First-principles data

We ran PBEsol on Ba2ZrTiO6 [I4/mmm] (on the lattice of Ba2ZrPbO6) and found that its mean electron mass is 0.67 m_e.
We ran GFN1-xTB (tight binding) on Ge$_{5}$C$_{3}$ [P3m1] and found that its density of states within about 0.2 eV of the Fermi level is 0.238 states/eV per atom, its shear modulus (Hill average) is 23.71 GPa, its Young's modulus (Hill average) is 64.13 GPa, its elastic constant C11 is 202.2 GPa, its elastic constant C12 is 112.7 GPa and its elastic constant C13 is 18.24 GPa.
We ran SCAN on tetragonal perovskite PTO and found that its calculated band gap is 2.11 eV.
When Cu2TlSe2 [I4/mmm] (-2.4% biaxial strain in the (100) plane) is calculated with PW91, the density of states within about 0.2 eV of the Fermi level is 0.470 states/eV per atom.
We ran mBJ on barium lead tin oxide (Ba$_{2}$PbSn$_{3}$O$_{9}$) [P4/mmm] (at 7.5 GPa) (remark: doubtful) and found that its hole mass (harmonic mean over directions) is 2.093 m_e.
When niobium vanadium nitride (Nb$_{4}$VN$_{5}$) [R$\bar{3}$m] is calculated with PBE, the energy of formation is -1.02 eV/atom.
When CsCl-type IrY is calculated with LDA (VWN), the calculated band gap is 0.00 eV.
When gallium aluminum nitride (Ga$_{5}$Al$_{3}$N$_{8}$) [Cm] (-0.75% uniaxial strain along [001]) is calculated with GLLB-SC, the hole mass (harmonic mean over directions) is 0.586 m_e.
We ran PBEsol on zirconium chromium niobium nitride (ZrCrNbN$_{3}$) [Imm2] and found that its volume is 10.3 Å³/atom.
When cadmium magnesium selenide (CdMg$_{2}$Se$_{3}$) [P$\bar{3}$m1] is calculated with PET-OMat-S (machine-learned potential), the lowest optical phonon at the zone centre (negative if imaginary) is 58.41 cm⁻¹.
When ZrReS3Te [P3m1] is calculated with PBE+D3(BJ), the density of states within about 0.2 eV of the Fermi level is 0.883 states/eV per atom.
When zirconium hafnium oxide (ZrHfO$_{4}$) [P$\bar{4}$m2] (+2% biaxial strain in the (001) plane) is calculated with HSE06@PBE, the calculated band gap is 5.88 eV.
When Cu2GaAlO4 [P-3m1] (+2% uniaxial strain along [0001]) is calculated with PBEsol, the energy relative to the unstrained cell is 5.938 meV/atom and the uniaxial stress, positive in tension is 9.272 GPa.
We ran PBEsol on SiC [P3m1] and found that its energy of formation is 0.47 eV/atom. As measured, SiC (β, cubic, F-43m) has a formation enthalpy of -65 kJ/mol (298 K).
We ran PET-MAD-S 1.6 (machine-learned potential) on TiWO5 [I4mm] and found that its volume is 17.2 Å³/atom.
We ran HSE06@PBE on a 2D sheet of indium aluminum gallium selenide (In$_{3}$AlGa$_{2}$Se$_{6}$) (remark: doubtful) and found that its electron affinity is 4.00 eV.
We ran PBEsol on Al$_{4}$As$_{3}$Sb [R3m] and found that its lowest optical phonon at the zone centre (negative if imaginary) is 45.86 cm⁻¹.
We ran LDA on Ge$_{7}$C [P3m1] (remark: doubtful: it includes the strain energy of another functional's geometry) and found that its energy of formation is 0.36 eV/atom.
When Sc$_{2}$Ge$_{2}$S$_{5}$ [P$\bar{3}$m1] is calculated with rVV10, the hole mass (harmonic mean over directions) is 0.559 m_e.
We ran rev-vdW-DF2 on WVSe$_{2}$Te$_{2}$ [P3m1] (on the lattice of TaWSe2Te2) and found that its density of states within about 0.2 eV of the Fermi level is 0.229 states/eV per atom, its spin polarisation near the Fermi level is -50.31 % and its largest spin moment on one atom is 0.834 μB.
We ran PBE0@PBE on GeSiO4 [C2] (+2.4% biaxial strain in the (001) plane, other dimensions held) and found that its calculated band gap is 7.00 eV.
We ran SevenNet-l3i5 (machine-learned potential) on PbSeO4 [C2/c] and found that its bulk modulus is 26 GPa.
When TiHfCN [P3m1] is calculated with PBE (remark: without LO-TO splitting), the top optical phonon is 705 cm-1.
When niobium tungsten oxide (NbWO$_{4}$) [Pmn2$_{1}$] is calculated with r2SCAN, the volume is 11.4 Å³/atom.